We ran HSE06 hybrid DFT on Fr₂P₃ (space group Fmmm) and found that its calculated smallest direct band-gap energy Eg,dir is 1.36 eV, its calculated E_gap with SO coupling is 1.37 eV and its calculated direct band gap with SOC is 1.37 eV. When K2B4O5(OH)4 (space group Pbcn) is calculated with HSE06 hybrid DFT, the calculated smallest direct band-gap energy Eg,dir is 7.03 eV and the calculated E_gap with SO coupling is 7.03 eV. We ran HSE06 hybrid DFT on Mn₉Te₈ (space group P1) and found that its calculated smallest direct band-gap energy Eg,dir is 0.40 eV and its calculated E_gap with SO coupling is 0.33 eV. When C₁₂H₁₂O₂ (space group P2₁/c) is calculated with HSE06 hybrid DFT, the calculated smallest direct band-gap energy Eg,dir is 3.50 eV and the calculated E_gap with SO coupling is 3.46 eV.